Computed values

## orthorhombic Zr<sub>2</sub>TiNb<sub>6</sub> [Fmmm, No. 69], under 6 GPa pressure
HSEsol results
calculated VBM–CBM gap: 0.00 eV

## hexagonal BaMgPH [P6<sub>3</sub>mc, No. 186], -2% equibiaxial strain in (0001)
EV93 results
calculated minimum direct band gap: 1.997 eV